DFT results

F5OTl2W [I4mm, tetragonal] by r²SCAN+U+rVV10 → net spin moment 0.11 μB/atom
At2MnO6 [P21, monoclinic] by r²SCAN+U → net spin moment 0.00 μB/atom
ClF4LiNp [C2/m, monoclinic] by r²SCAN+U → net spin moment 0.43 μB/atom
SrCuF4 [Cmc21] by r2SCAN → net spin moment 0.00 μB/atom